{"formula": "rhombohedral Al2CTe", "sg": "R3m, rhombohedral", "case": "+3% shear deformation between [1-100] and [0001]", "xc": "DFT-PBE", "E_strained − E_unstrained [meV atom⁻¹]": 1.199, "shear component of the stress tensor [GPa]": 0.642}
{"formula": "monoclinic Hf5C5O2", "sg": "C2/m, monoclinic", "case": "using the Hf5N5O2 cell parameters", "xc": "DFT (LDA)", "electronic DOS in a window of about ±0.4 eV centered on the Fermi energy [states/eV per atom]": 0.229}